Simulation summary

r2SCAN predicts that Ti4Sn2C (I4/mmm) has a real dielectric function ε1(633 nm) of 7.9 and an ε2 at 633 nm of 17.
r2SCAN gives Au8Ge3Bi3 (C2/m) an occupation n_6s per Bi atom of 1.9, a DOS-weighted average of E − EF over occupied Bi 6s states of -11.06 eV, an occupation n_6p per Bi atom of 3.1 and a DOS-weighted average of E − EF over occupied Bi 6p states of -3.32 eV.
r2SCAN + spin-orbit coupling predicts that BiInS2 (P3m1) has a SOC-induced valence-band spin splitting of 72 meV, a conduction-band spin splitting Δc of 290 meV and a spin-splitting coefficient α for conduction electrons of 1.7 eV Å.
r2SCAN predicts that CoIrSb6 (C2/m) has an E(VB) − E(VB−1) of 0.88 eV.
r2SCAN gives La2RhIr3 (R-3m) an average volume per atom of 18.9 Å^3/atom.
GW (G0W0@r2SCAN) gives AgBiCr2O8 (I-4) a calculated bandgap of 2.48 eV.
r2SCAN predicts that ZrNbRu2Si2 (Pm) has an occupation n_3p per Si atom of 2.8 and a DOS-weighted average of E − EF over occupied Si 3p states of -3.81 eV.
r2SCAN gives NaLi4TaO5 (C2/m) an E(VB) − E(VB−1) of 0.01 eV.
r2SCAN gives CaNbVO6 (P-31c) a mean Bader effective charge QB of Ca of 1.68 e, a mean Bader effective charge QB of Nb of 2.86 e, a mean Bader effective charge QB of V of 2.38 e and a mean Bader effective charge QB of O of -1.15 e.
r2SCAN+rVV10 predicts that Tl3Bi3ZrSe8 (R-3m) has an occupation n_6s per Tl atom of 1.9, a VBM-referenced center of mass of the occupied Tl 6s partial DOS of -4.53 eV, an occupation n_6p per Tl atom of 1.0, an occupation n_6s per Bi atom of 2.0, a VBM-referenced center of mass of the occupied Bi 6s partial DOS of -10.26 eV and an occupation n_6p per Bi atom of 2.3.
r2SCAN predicts that Sr3Au8Sn3 (Pnnm) has a small-sphere absorption in water over the 400–700 nm range of 20 μm²/μm³ and a small-sphere absorption in water over the 700–1350 nm range of 4.8 μm²/μm³.
HSE06 gives La2NiSiI2 (P3m1) a calculated bandgap of 0.53 eV.